Simulation summary

LaAuAl (P-62m)
functional: r²SCAN
phonon-limited resistivity at 300 K: 69 μΩ cm

Pt2AuCu (P4mm)
functional: r²SCAN
phonon-limited resistivity at 300 K: 7 μΩ cm

ScLaRu2Sn2 (P4mm)
functional: GGA-PBEsol
phonon-limited resistivity at 300 K: 56 μΩ cm

ZrSi2 (P6422)
functional: r²SCAN
phonon-limited resistivity at 300 K: 26 μΩ cm
expt.: ZrSi2 (Cmcm): resistivity = 35 μΩ cm

BaSi2 (P63/mmc)
functional: GGA-PBEsol
phonon-limited resistivity at 300 K: 28 μΩ cm

Ti2Al3 (Fdd2)
functional: r²SCAN
phonon-limited resistivity at 300 K: 29 μΩ cm

CoAl7 (P2/m)
functional: r²SCAN
phonon-limited resistivity at 300 K: 12 μΩ cm

L11 PtPd
functional: GGA-PBEsol
phonon-limited resistivity at 300 K: 8 μΩ cm

face-centered cubic Pd, biaxial ε∥ = +1.6%, (110) plane
functional: r²SCAN
phonon-limited resistivity at 300 K: 10 μΩ cm
expt.: unstrained Pd (Fm-3m): resistivity = 11 μΩ cm (bulk value)

ScNi4In (F-43m)
functional: r²SCAN
phonon-limited resistivity at 300 K: 24 μΩ cm

SrNi2Al (R-3m)
functional: GGA-PBEsol
phonon-limited resistivity at 300 K: 12 μΩ cm

Nb4ZnGeC2 (P-6m2), on the lattice of Nb4AlGeC2
functional: r²SCAN
phonon-limited resistivity at 300 K: 79 μΩ cm

Hf2AlO (P63/mmc)
functional: GGA-PBEsol
phonon-limited resistivity at 300 K: 61 μΩ cm

V4C2SSe (P-6m2)
functional: GGA-PBEsol
phonon-limited resistivity at 300 K: 39 μΩ cm

TaW2Nb (C2/m)
functional: r²SCAN
phonon-limited resistivity at 300 K: 7 μΩ cm

Ti5Ru3 (P4/mmm)
functional: GGA-PBEsol
phonon-limited resistivity at 300 K: 16 μΩ cm

Zr2Ir3In2 (R-3m)
functional: GGA-PBEsol
phonon-limited resistivity at 300 K: 17 μΩ cm

MoRuP (P-62m)
functional: r²SCAN
remark: doubtful
phonon-limited resistivity at 300 K: 135 μΩ cm

Pd5SnP (P4/mmm)
functional: GGA-PBEsol
phonon-limited resistivity at 300 K: 18 μΩ cm

LaCu2Ge2 (I4/mmm)
functional: GGA-PBEsol
phonon-limited resistivity at 300 K: 14 μΩ cm

Ta2WMoP4 (Amm2)
functional: r²SCAN
phonon-limited resistivity at 300 K: 17 μΩ cm

Mg3Ir2RhGa3 (P-62m)
functional: GGA-PBEsol
phonon-limited resistivity at 300 K: 13 μΩ cm

HfNb3C4 (Cmmm)
functional: GGA-PBEsol
phonon-limited resistivity at 300 K: 22 μΩ cm

V2Ta (P-3m1), on the lattice of V2W
functional: r²SCAN
phonon-limited resistivity at 300 K: 37 μΩ cm

PdCuSb2 (P-3m1), on the lattice of PdAuSb2
functional: GGA-PBEsol
phonon-limited resistivity at 300 K: 18 μΩ cm

Ti4GePN2 (P-6m2), with the lattice vectors of V4GePN2
functional: GGA-PBEsol
phonon-limited resistivity at 300 K: 16 μΩ cm

WCo (P4/mmm)
functional: GGA-PBEsol
phonon-limited resistivity at 300 K: 7 μΩ cm

LaCaAuAg (F-43m), with the lattice vectors of SrCaAuAg
functional: GGA-PBEsol
phonon-limited resistivity at 300 K: 27 μΩ cm

NbTiSi (Fmmm)
functional: GGA-PBEsol
phonon-limited resistivity at 300 K: 31 μΩ cm

ZrNbVW (F-43m)
functional: GGA-PBEsol
phonon-limited resistivity at 300 K: 28 μΩ cm

Sr2PtCuAs2 (P-6m2)
functional: GGA-PBEsol
remark: doubtful
phonon-limited resistivity at 300 K: 43 μΩ cm

NiSi2 (Fm-3m), biaxial ε∥ = +2%, (001) plane
functional: GGA-PBEsol
phonon-limited resistivity at 300 K: 11 μΩ cm
expt.: unstrained NiSi2 (Fm-3m): resistivity = 50 μΩ cm (approximate value, silicide formed at 750 C)